amorphous In-Ga-Zn-O (In:Ga:Zn = 4:1:1), O atom (bonded to 3 In and 1 Zn; 2.64 Å from the defect) at interstitial H (charge -1; as H on metal; nearest metals Zn at 1.7 Å, In at 2.3 Å, In at 2.4 Å, In at 2.5 Å and In at 3.0 Å)
functional: r2SCAN meta-GGA
remark: such values missed their lab check; a learned potential made the glass; usually not the lowest form at this charge; includes a lasting rearrangement of the glass
quadrupole coupling C_Q of ¹⁷O: 3.43 MHz
field-gradient asymmetry η: 0.25

gas-phase reaction Al(CH2CHCH2)I2 → Al(CH2CHCH)I + HI
functional: r2SCAN+rVV10//PBE0-D3(BJ)
remark: the same calculation in ωB97M-V missed its lab check on main-group barriers; the saddle lies below the separated products
activation enthalpy at 298 K (one step): 213.5 kJ/mol

a-InGaZnO (In:Ga:Zn = 1:3:6) with one O atom replaced by F, mean of the values at the individual sites
functional: HSE06 hybrid DFT
remark: a learned potential made the glass; not checked against measurements
reaction energy of filling the O vacancy (negative if favourable) (from ½F2, charge 0 when empty and +1 when filled, Fermi level at the conduction band minimum): -4.12 eV
reaction energy of filling the O vacancy (negative if favourable) (from ½F2, charge +2 when empty and +1 when filled, Fermi level at the conduction band minimum): -4.60 eV

bixbyite In₂O₃, Gd at the In position, Wyckoff 24d, CN = 6 (O), d_avg = 2.19 Å, μi = μi(elemental phase)
functional: rev-vdW-DF2 with HSE06 band edges
remark: the guest's 4f shell is frozen; not checked against measurements
formation energy with Fermi level in mid gap: -4.20 eV
most stable charge with Fermi level in mid gap: 0.00 e